Calculated properties

compound	space group	system	functional	result
magnesium acetylide	#136	substitutional Ir impurity at the Mg site, on 1 of 16 sublattice sites	HSE06	unit cell dimension a 3.919 Å; cell length c 4.893 Å; ⟨dNN⟩ (dopant site, 2-fold coordination) 2.019 Å; per-atom volume change ΔV/V0 -1.591 %
tetra-auricupride (AuCu)	-	substitutional Er impurity at the Au site, on 1 of 16 sublattice sites	PBEsol	unit cell dimension a 2.888 Å; cell length c 3.469 Å; ⟨dNN⟩ (dopant site, 12-fold coordination) 2.823 Å; per-atom volume change ΔV/V0 1.853 %